| crystal | space group | system | theory | result |
|---|---|---|---|---|
| zirconium carbide ZrC | #225 | one B atom captured by the C monovacancy, B coordinated by 6 Zr | r²SCAN | energy quantum of the softest of the three localised boron vibrations with the host held fixed 69 meV; B vibrational energy ħω (middle of three modes, frozen host lattice) 69 meV; highest vibrational mode energy ħω of B (host atoms fixed) 69 meV |
| Ta | #229 | interstitial B diffusion, highest saddle point along the three-dimensional migration path, B with 4 Ta in its first coordination shell | r²SCAN | vibrational quantum of B for the lower of two modes orthogonal to the reaction coordinate (rigid host) 86 meV; ħω of B (stiffer of two modes perpendicular to the path, fixed host) 86 meV |
| molybdenum silicide Mo₃Si | #223 | Bᵢ defect, lowest-energy site, B coordinated by 1 Si and 4 Mo | r²SCAN | energy quantum of the softest of the three localised boron vibrations with the host held fixed 44 meV; B vibrational energy ħω (middle of three modes, frozen host lattice) 59 meV; highest vibrational mode energy ħω of B (host atoms fixed) 128 meV |
| titanium aluminum nitride Ti₂AlN | #194 | Bᵢ defect, lowest-energy site, B coordinated by 3 Al and 6 Ti | r²SCAN | energy quantum of the softest of the three localised boron vibrations with the host held fixed 22 meV; B vibrational energy ħω (middle of three modes, frozen host lattice) 71 meV; highest vibrational mode energy ħω of B (host atoms fixed) 71 meV |